Simulation summary

[HSE06] AlInP2 [P-4m2, tetragonal], Cd on the Al site: distance from the Cd atom to its nearest neighbour, P (charge 0) = 2.52 Å, displacement of the Cd atom from the lattice site (charge 0) = 0.03 Å, distance from the Cd atom to its nearest neighbour, P (charge -1) = 2.54 Å, displacement of the Cd atom from the lattice site (charge -1) = 0.01 Å